r²SCAN+rVV10 run on one Cs atom on unsupported 1T-PtSe2 monolayer with one missing Pt atom, adsorbed from below (remark: this method missed its lab check) finished: height above the sheet's mid-plane = -3.09 Å
r²SCAN+rVV10 run on one Ti atom on a suspended 1H-MoS2 monolayer having a single upper-face S vacancy, with 4% biaxial tensile strain, adsorbed from below (remark: this method missed its lab check) finished: height above the sheet's mid-plane = -2.50 Å
r²SCAN+rVV10 run on one Sc atom on free-standing monolayer 1H-WS2 with a vacancy of one W and three of its S neighbours (cut from the upper face), where it lands from below (remark: this method missed its lab check) finished: height above the sheet's mid-plane = -1.19 Å
r²SCAN+rVV10 run on single Ca atom on freestanding 1T-PtSe2 monolayer with one Se vacancy in the top Se layer, relaxed adsorption geometry, approach from above (remark: this method missed its lab check) finished: height above the sheet's mid-plane = 1.81 Å
r²SCAN+rVV10 run on one Ta atom on a suspended 1H-MoS2 monolayer having a single upper-face S vacancy, with 4% biaxial tensile strain, relaxed adsorption geometry, approach from above (remark: this method missed its lab check) finished: height above the sheet's mid-plane = 1.18 Å
r²SCAN+rVV10 run on single Re atom on S-deficient freestanding monolayer GaS, one S atom removed from the top surface, relaxed adsorption geometry, approach from above (remark: this method missed its lab check) finished: height above the sheet's mid-plane = 2.68 Å
r²SCAN+rVV10 run on one S atom on free-standing monolayer 1H-MoS2 with O in place of one S of the upper face, landing site when arriving from above finished: height above the sheet's mid-plane = 3.42 Å, Bader charge of S = -0.11 e, magnetic moment in the PAW sphere of S = 0.00 μB, shortest distance from the guest S to the sheet's S = 1.92 Å, largest displacement of an atom of the sheet = 0.05 Å, net spin moment = 0.00 μB
r²SCAN+rVV10 run on single Ca atom on unsupported 1H-phase WS2 monolayer with one substitutional O at an upper-face S site, relaxed adsorption geometry, approach from above (remark: this method missed its lab check) finished: height above the sheet's mid-plane = 3.10 Å
r²SCAN+rVV10 run on one Mg atom on free-standing monolayer 1H-MoSe2 with O in place of one Se of the upper face, where it lands from below (remark: this method missed its lab check) finished: height above the sheet's mid-plane = -3.81 Å
r²SCAN+rVV10 run on single Cd atom on unsupported 1H-phase MoTe2 monolayer with one substitutional O at an upper-face Te site, adsorbed from below (remark: this method missed its lab check) finished: height above the sheet's mid-plane = -4.80 Å
r²SCAN+rVV10 run on one Ar atom on free-standing monolayer 1H-WS2 with a vacancy of one W and three of its S neighbours (cut from the upper face), in its well within the opening (remark: the defect has reconstructed, with an atom moved to another site) finished: height above the sheet's mid-plane = 3.61 Å, lateral distance from the defect's centre = 1.77 Å, Bader charge of Ar = -0.01 e, shortest distance from the guest Ar to the sheet's W = 4.23 Å, shortest distance from the guest Ar to the sheet's S = 3.74 Å, widening of the opening (mean in-plane move of the nearest W atoms away from the guest) = 0.00 Å
r²SCAN+rVV10 run on one Y adatom on free-standing monolayer h-BN carrying a single Stone-Wales defect, adsorbed from below (remark: this method missed its lab check; the atom heals the defect) finished: height above the sheet's mid-plane = -1.95 Å